First-principles data

Within vdW-DF-C09, rutile SnO2 in P42/mnm (+1.5% shear strain between [100] and [001]) is found to have an elastic strain energy of 0.735 meV per atom and a shearing stress of 1.226 GPa.
Within PET-OMat-S (machine-learned potential), orthorhombic Al₂NP in Pmc2₁ ((010) in-plane biaxial strain of -2%) is found to have an elastic strain energy of 8.071 meV per atom and an average of the two in-plane principal stresses (tension taken as positive) of -4.330 GPa.
B2 potassium hydride ((001) in-plane biaxial strain of +2.4%, no out-of-plane cell relaxation) was studied in DFT-LDA, where its elastic strain energy equals 3.678 meV per atom and its average of the two in-plane principal stresses (tension taken as positive) equals 1.379 GPa.
Within DFT (r2SCAN), tetragonal beryllium monoxide (BeO) in I4/m ((001) in-plane biaxial strain of +4.5%) is found to have an elastic strain energy of 35.83 meV per atom and an average of the two in-plane principal stresses (tension taken as positive) of 15.12 GPa.
Within GFN1-xTB (tight binding), B4N3P in Cm (-1.5% biaxial strain in the (001) plane) is found to have an elastic strain energy of 7.136 meV per atom and an average of the two in-plane principal stresses (tension taken as positive) of -10.57 GPa.
orthorhombic ordered In₀.₂Al₀.₈P in Imm2 ([100], [001] shear strain component = +2.25%) was studied in MACE-MPA-0 (machine-learned potential), where its elastic strain energy equals 1.970 meV per atom and its shearing stress equals 1.286 GPa.
Within SevenNet-0+D3(BJ) (machine-learned potential), Bi3SbS4Br4 in P1 (-1.2% biaxial strain in the (100) plane) is found to have an elastic strain energy of 1.204 meV per atom and an average of the two in-plane principal stresses (tension taken as positive) of -0.616 GPa.
Within MACE-MPA-0 (machine-learned potential), MgCd2Te3 in Cmc21 (-0.75% uniaxial strain along [001]) is found to have an elastic strain energy of 0.305 meV per atom and a uniaxial stress (tension positive) of -0.360 GPa.
tetragonal Cu₂GaInSe₄ in I4̄ (+2% [110] uniaxial strain) was studied in r2SCAN+D3(BJ)-ATM, where its elastic strain energy equals 2.080 meV per atom and its uniaxial stress (tension positive) equals 1.451 GPa.
rhombohedral I₂KTl in R3m (+3% [112̄0] uniaxial strain) was studied in PET-OMat-S (machine-learned potential), where its elastic strain energy equals 1.340 meV per atom and its uniaxial stress (tension positive) equals 0.306 GPa.
Within DFT (r2SCAN), monoclinic LiNa₃O₄Sr₂ in Cm ((100) in-plane biaxial strain of +2%, no out-of-plane cell relaxation) is found to have an elastic strain energy of 5.935 meV per atom and an average of the two in-plane principal stresses (tension taken as positive) of 3.123 GPa.
tetragonal AsCa₄ClSSe in I4̄m2 (+1% [100] uniaxial strain, lateral dimensions fixed) was studied in DFT-LDA, where its elastic strain energy equals 0.938 meV per atom and its uniaxial stress (tension positive) equals 1.236 GPa.
BaCaMo4O8 in Amm2 (+3.6% uniaxial strain along [001]) was studied in PET-OMat-S (machine-learned potential) (remark: doubtful: it relaxed to a cell whose proportions differ from the given one's by over 8%), where its elastic strain energy equals 7.946 meV per atom and its uniaxial stress (tension positive) equals 5.293 GPa.
cubic silver tetracyanoborate (AgBC₄N₄) in P4̄3m (-1% [001] uniaxial strain) was studied in DFT (r2SCAN), where its elastic strain energy equals 0.028 meV per atom and its uniaxial stress (tension positive) equals -0.047 GPa.
Within AM05, monoclinic MgNaO₂Rb in C2/c ((001) in-plane biaxial strain of +1.5%) is found to have an elastic strain energy of 1.959 meV per atom and an average of the two in-plane principal stresses (tension taken as positive) of 1.266 GPa.
LaSc5O9 in Cm (-0.8% uniaxial strain along [010]) was studied in DFT (PBEsol), where its elastic strain energy equals 0.508 meV per atom and its uniaxial stress (tension positive) equals -1.720 GPa.
Within r2SCAN+rVV10+SOC, tetragonal ordered ZnS₀.₂₅Se₀.₇₅ in I4̄2m (-1% [001] uniaxial strain) is found to have an elastic strain energy of 0.346 meV per atom and a uniaxial stress (tension positive) of -0.506 GPa.
rhombohedral BeMgTe₄Zn₂ in R3m ((101̄0) in-plane biaxial strain of -1.6%) was studied in DFT (PBEsol), where its elastic strain energy equals 4.007 meV per atom and its average of the two in-plane principal stresses (tension taken as positive) equals -1.468 GPa.
rhombohedral ordered CaS₀.₅Se₀.₅ in R3̄m ((0001) in-plane biaxial strain of -0.75%) was studied in DFT (r2SCAN), where its elastic strain energy equals 1.042 meV per atom and its average of the two in-plane principal stresses (tension taken as positive) equals -0.840 GPa.
cubic caesium silver bismuth chloride ((001) in-plane biaxial strain of -2.4%) was studied in DFT-LDA, where its elastic strain energy equals 9.914 meV per atom and its average of the two in-plane principal stresses (tension taken as positive) equals -2.169 GPa.
palmierite-type barium orthovanadate ((0001) in-plane biaxial strain of -1%) was studied in DFT (r2SCAN), where its elastic strain energy equals 1.304 meV per atom and its average of the two in-plane principal stresses (tension taken as positive) equals -1.334 GPa.
monoclinic GaIn₃S₃Se in Pm ((001) in-plane biaxial strain of -3%, no out-of-plane cell relaxation) was studied in DFT (PBEsol) (remark: doubtful: it relaxed to a cell whose proportions differ from the given one's by over 8%), where its elastic strain energy equals 10.73 meV per atom and its average of the two in-plane principal stresses (tension taken as positive) equals -2.745 GPa.
trigonal Al₃As₂GaSb₂ in P3m1 ([0001], [112̄0] shear strain component = +2.25%) was studied in MS1 (remark: doubtful: the cell may not be fully relaxed), where its elastic strain energy equals 1.946 meV per atom and its shearing stress equals 0.606 GPa.
Within PET-OMAD-S (machine-learned potential), Ga3AlAsSb3 in P3m1 (-1% uniaxial strain along [11-20]) is found to have an elastic strain energy of 0.692 meV per atom and a uniaxial stress (tension positive) of -0.799 GPa.
monoclinic NbO₇Sr₂Ta in Cm ((001) in-plane biaxial strain of -4.5%, no out-of-plane cell relaxation) was studied in DFT (r2SCAN), where its elastic strain energy equals 49.77 meV per atom and its average of the two in-plane principal stresses (tension taken as positive) equals -11.16 GPa.
Within hybrid DFT (HSE06), orthorhombic C₃GeSi₄ in Pmm2 ((001) in-plane biaxial strain of +1%) (remark: doubtful) is found to have an elastic strain energy of 2.369 meV per atom.
Cu3Au-type Pd₃Sn ((111) in-plane biaxial strain of -1.5%) was studied in DFT (r2SCAN), where its elastic strain energy equals 6.705 meV per atom and its average of the two in-plane principal stresses (tension taken as positive) equals -4.763 GPa.
MgZr3N in Pmmm (-3.6% biaxial strain in the (100) plane) was studied in PET-OMAD-S (machine-learned potential), where its elastic strain energy equals 32.42 meV per atom and its average of the two in-plane principal stresses (tension taken as positive) equals -8.334 GPa.
Within DFT (r2SCAN), tetragonal caesium lead bromide (CsPbBr₃) in I4/mcm ((110) in-plane biaxial strain of +0.8%) is found to have an elastic strain energy of 0.785 meV per atom and an average of the two in-plane principal stresses (tension taken as positive) of 0.380 GPa.
rhombohedral Cd₃MgSeTe₃ in R3m ([112̄0], [0001] shear strain component = +3.6%) was studied in DFT (PBEsol), where its elastic strain energy equals 1.575 meV per atom and its shearing stress equals 0.436 GPa.
Within DFT (r2SCAN), orthorhombic Cl₃K₂Tl in Immm ((100) in-plane biaxial strain of +1.5%, no out-of-plane cell relaxation) is found to have an elastic strain energy of 1.988 meV per atom and an average of the two in-plane principal stresses (tension taken as positive) of 0.642 GPa.
Within MACE-MPA-0 (machine-learned potential), orthorhombic GaTaV in Imma ((100) in-plane biaxial strain of +1%, no out-of-plane cell relaxation) is found to have an elastic strain energy of 3.794 meV per atom and an average of the two in-plane principal stresses (tension taken as positive) of 3.847 GPa.